W₂IrAg (Pmm2) by GGA-PBE (remark: without LO-TO splitting) => ω_max(Γ) 216 cm-1
GaBAsSb (Immm) by PET-OMAD-S (machine-learned potential) (remark: without LO-TO splitting) => ω_max(Γ) 281 cm-1